Q: What does PBEsol give for Si: silicon with 2 Al and 1 P added, and 4 Si removed, in charge state −2, structure 1ee4a6?
A: The relative energy (starting structure = 0) is -0.43 eV.